## Mg2Ga3AlO8 in R3m, #160, -2.25% biaxial strain in the (0001) plane, other dimensions held
PET-OMAD-S (machine-learned potential) results
ΔE vs. the undeformed cell: 14.57 meV atom⁻¹
mean in-plane stress (negative in compression): -10.72 GPa

## LaTiTaO6 in P-31c, #163, +1% biaxial strain in the (0001) plane, other dimensions held
PET-OMAD-S (machine-learned potential) results
ΔE vs. the undeformed cell: 2.702 meV atom⁻¹
mean in-plane stress (negative in compression): 2.952 GPa

## Ru2CoAl4 in R-3m, +2% uniaxial strain along [11-20], other dimensions held
PET-OMat-S (machine-learned potential) results
ΔE vs. the undeformed cell: 4.500 meV atom⁻¹
uniaxial stress (+ tensile, − compressive): 4.884 GPa

## Ta2Pd in P4/nmm, #129, +2.25% shear strain between [001] and [100]
PET-OMAD-S (machine-learned potential) results
ΔE vs. the undeformed cell: 2.162 meV atom⁻¹
stress in shear: 1.828 GPa

## SnHgS2 in P3m1, #156, +1.5% uniaxial strain along [11-20]
DFT (PBEsol) results
remark: doubtful: it relaxed to a cell whose proportions differ from the given one's by over 8%
ΔE vs. the undeformed cell: 1.240 meV atom⁻¹
uniaxial stress (+ tensile, − compressive): 0.986 GPa

## ZrTi2Pt3Si3 in P3m1, #156, +2% biaxial strain in the (0001) plane, other dimensions held
PET-OMat-S (machine-learned potential) results
ΔE vs. the undeformed cell: 15.55 meV atom⁻¹
mean in-plane stress (negative in compression): 6.727 GPa

## SeO2 in P4_2/mbc, #135, +0.75% shear strain between [110] and [001]
r2SCAN+D3(BJ) results
ΔE vs. the undeformed cell: 0.024 meV atom⁻¹
stress in shear: 0.066 GPa

## Ga3BP4 in P-4m2, #115, +2.25% biaxial strain in the (001) plane, other dimensions held
GFN1-xTB (tight binding) results
ΔE vs. the undeformed cell: 11.08 meV atom⁻¹
mean in-plane stress (negative in compression): 3.782 GPa

## rock-salt SrO, +0.75% uniaxial strain along [001]
DFT (PBEsol) results
ΔE vs. the undeformed cell: 0.443 meV atom⁻¹
uniaxial stress (+ tensile, − compressive): 1.173 GPa

## Cs2BaCd2Se4 in C2/m, +2.4% uniaxial strain along [100]
DFT (PBEsol) results
ΔE vs. the undeformed cell: 2.400 meV atom⁻¹
uniaxial stress (+ tensile, − compressive): 0.920 GPa

## AlTe in R-3m, #166, -1.5% biaxial strain in the (0001) plane
rev-vdW-DF2 results
ΔE vs. the undeformed cell: 3.701 meV atom⁻¹
mean in-plane stress (negative in compression): -1.288 GPa

## Mg2CdZnTe4 in P-4m2, #115, +3% biaxial strain in the (110) plane, other dimensions held
DFT (PBEsol) results
ΔE vs. the undeformed cell: 14.35 meV atom⁻¹
mean in-plane stress (negative in compression): 2.311 GPa

## hexagonal YSi2, +1.6% uniaxial strain along [0001]
DFT (LDA) results
remark: doubtful
ΔE vs. the undeformed cell: 1.989 meV atom⁻¹

## MgCdZn2S4 in P-42m, #111, +2% biaxial strain in the (001) plane
PBEsol+D3(BJ) results
ΔE vs. the undeformed cell: 3.139 meV atom⁻¹
mean in-plane stress (negative in compression): 1.250 GPa

## SnGe in Imm2, +2.25% shear strain between [010] and [100]
DFT (r2SCAN) results
ΔE vs. the undeformed cell: 1.249 meV atom⁻¹
stress in shear: 0.616 GPa

## K2LaYO4 in P2/m, +2.25% shear strain between [010] and [001]
vdW-DF3-opt2 results
ΔE vs. the undeformed cell: 0.942 meV atom⁻¹
stress in shear: 0.779 GPa